ThCr2Si2-type HoFe2Si2: calculated and measured properties

Lattice constant a: lab: 3.901 Å (ThCr2Si2 type) | calculated: DFT-PBEsol 3.901 Å